Simulation summary

DFT (PBEsol) predicts that FeGa2Si (P63/mmc) (-3.6% biaxial strain in the (0001) plane, other dimensions held) has a density of states within about 0.2 eV of the Fermi energy of 0.375 states/eV per atom, a ΔE vs. the undeformed cell of 47.14 meV atom⁻¹ and an average in-plane stress (tensile positive) of -17.48 GPa.
rVV10 predicts that litharge (PbO) ((110)-plane biaxial strain: +1.5%) (remark: without LO-TO splitting) has an ω_max(Γ) of 388 cm^-1.